Calculated properties

FeSiTi (space group Pnma), (010) surface plane, 7.7 Å thick layer by r²SCAN => N(E) within ~0.2 eV of EF 0.527 states/eV per atom, near-EF spin polarization -26.62 %, maximum spin magnetic moment on a single atom 2.237 μ_B
disilicon carbide (space group P2/m), (010) surface plane, 7.7 Å thick layer by PBEsol => N(E) within ~0.2 eV of EF 0.262 states/eV per atom
Rh₂Sn₂Sr (space group I4/mmm), (101) surface plane, 12.3 Å thick layer by MS-PBEl => N(E) within ~0.2 eV of EF 0.636 states/eV per atom
Ga₅Ge (space group Cmmm), (010) surface plane, 11.9 Å thick layer by r²SCAN (remark: doubtful) => N(E) within ~0.2 eV of EF 0.388 states/eV per atom
InPt₂Sc (space group P4/mmm), (110) surface plane, 12.1 Å thick layer by SCAN+rVV10 (remark: doubtful) => N(E) within ~0.2 eV of EF 0.393 states/eV per atom
Pd₃Sn (space group I4/mmm) by HSEsol => N(E) within ~0.2 eV of EF 0.266 states/eV per atom, mean Fermi velocity ⟨vF⟩ 10.39 10⁵ m/s
InLaZn₂, (001)-oriented film, ~8 Å thick, indexed on the ordered crystal's axes, outermost In replaced by Al by BEEF-vdW => N(E) within ~0.2 eV of EF 0.681 states/eV per atom
CoSnTi (space group Pnma), (100) surface plane, 12.4 Å thick layer by HISS => N(E) within ~0.2 eV of EF 0.254 states/eV per atom
Ba4Mg3Ag (space group P4/mmm) by LDA => N(E) within ~0.2 eV of EF 0.913 states/eV per atom
CaCd₂Cu₉, (100)-oriented film, around 8 Å in thickness by HSE06 (remark: doubtful) => N(E) within ~0.2 eV of EF 0.276 states/eV per atom
Fe₂GaMn (space group Fm3̄m), (110) surface plane, 6.0 Å thick layer by r²SCAN (remark: not the ground state) => N(E) within ~0.2 eV of EF 0.742 states/eV per atom, near-EF spin polarization -33.65 %, maximum spin magnetic moment on a single atom 3.170 μ_B
MgPt₂Si₂Y (space group P3̄m1), (112̄0) surface plane, 6.3 Å thick layer by PBEsol (remark: doubtful) => N(E) within ~0.2 eV of EF 0.601 states/eV per atom
RuFeRhGa (space group F-43m), (110) surface, 6.3 Å film by PBEsol => N(E) within ~0.2 eV of EF 1.081 states/eV per atom, near-EF spin polarization 10.99 %, maximum spin magnetic moment on a single atom 3.027 μ_B
MnFePtNi3 (space group P4mm) by HSEsol => N(E) within ~0.2 eV of EF 0.366 states/eV per atom, near-EF spin polarization -38.29 %, maximum spin magnetic moment on a single atom 3.893 μ_B
AsS₂Y₃ (space group P3̄m1), (101̄0) surface plane, 10.2 Å thick layer by SOGGA => N(E) within ~0.2 eV of EF 0.515 states/eV per atom
MgPdRhSc, (110)-oriented film, ≈11 Å thick, Mg → Cd substitution at the outermost Mg sites by HISS => N(E) within ~0.2 eV of EF 0.267 states/eV per atom